First-principles data

r²SCAN ΔSCF on r²SCAN+rVV10 geometries gives a surface Hf atom (bonded to 6 O, and to N of the adsorbate; 1.6 Å below the adsorbate-free surface's top heavy atom) beside intact adsorbed imidazole on hydroxylated monoclinic HfO2(-111) surface (2.3 terminal OH/nm², 2.3 bridging OH/nm²) (surface coverage 0.76 nm⁻²) (remark: its lab check passed, but had no case like this; less sure for a transition metal in a compound) a Hf 4f7/2 core-level shift with respect to the substrate line of 0.18 eV, an initial-state contribution to the Hf 4f7/2 core-level shift relative to the substrate peak of 0.07 eV and a screening component of the substrate-referenced hafnium 4f7/2 binding-energy shift of 0.11 eV.
PBEsol ΔSCF on r²SCAN+rVV10 geometries gives a Hf atom (in C13H17HfO4; bonded to O and 6 C, and to 2 O of the surface) of the adsorbed product of the step O-Hf(MeCp)2(OMe)* + O3 → O-Hf(MeCp)(OMe)(MeCpO3)* (earlier: Hf(MeCp)2Me(OMe) binds at O-H and loses Me as CH4) on OH-terminated α-cristobalite SiO2(101) bearing 4.9 single Si–OH groups per square nanometer (surface coverage 0.61 nm⁻²) (remark: not checked against measurements; the product may have lower forms; less sure for a transition metal in a compound) a core-level Hf 4f7/2 binding-energy shift (relative to Hf bonded to O and 11 C in gaseous Hf(MeCp)2Me(OMe)) of 1.03 eV.